VTe2H [#160], 2D sheet, number of layers: 2 by HSE06+D3 => vertical height h between the lowest and highest atoms 10.94 angstrom, average spacing between adjacent layers 7.267 angstrom
Sb4SSeTe4, neutral Te vacancy (site 1 of 4) in a sheet, 20-atom cell by DFT (PBEsol) => vertical height h between the lowest and highest atoms 7.263 angstrom, average outward displacement of the defect's nearest neighbors -0.166 angstrom, maximum host-atom displacement 0.540 angstrom
ordered HfS0.5Se1.5, neutral vacancy on the hafnium sublattice (V_{Hf}) (site 3 of 3) in a sheet, 36-atom supercell by r2SCAN meta-GGA => vertical height h between the lowest and highest atoms 3.192 angstrom, average outward displacement of the defect's nearest neighbors -0.077 angstrom, maximum host-atom displacement 0.208 angstrom
Pd4InSb3, film, in (010) orientation,, with a thickness of about 11 Å, orientation given in the ordered crystal's own axes by DFT (PBEsol) (remark: doubtful: the cells may differ in a second way, such as a distortion that only some of them made, so their differences needn't come from the stated change) => vertical height h between the lowest and highest atoms 10.67 angstrom